Calculated properties

- Ag4Cu4F32K3Rb2Tb [P4]: HSE06 (remark: 4f moments left out) magnetic moment 0.00 μB/atom
- β-B2CaH8 [P4_2/m]: r2SCAN magnetic moment 0.00 μB/atom
- Cs3Na2Tl4Sn2 [Immm]: r2SCAN magnetic moment 0.00 μB/atom
- CoRu3Y2 [R-3m]: r2SCAN magnetic moment 0.14 μB/atom
- La2NiO5 [P2_1]: r2SCAN+U (remark: the magnetic order is undecided) magnetic moment 0.00 μB/atom
- LaNi [P6_3/mmc]: r2SCAN magnetic moment 0.00 μB/atom
- CsRbSi4Sr [P2_1]: r2SCAN magnetic moment 0.00 μB/atom
- MoPt2Ti [Pmmn]: r2SCAN magnetic moment 0.00 μB/atom
- MgInF5 [C2/c]: r2SCAN magnetic moment 0.00 μB/atom
- CoMgSb6 [P-3m1]: r2SCAN+rVV10 magnetic moment 0.00 μB/atom
- VGaSi2 [C2]: r2SCAN (remark: the magnetic order is undecided) magnetic moment 0.04 μB/atom
- Al4SiC2 [P3]: r2SCAN magnetic moment 0.00 μB/atom